Calculated properties

CH2OH(ads) → HCHO(ads) + H(ads) on the Mo(110) surface was studied in RPBE//rev-vdW-DF2 (remark: not checked against measurements), where its reaction energy with each species adsorbed separately equals -1.11 eV.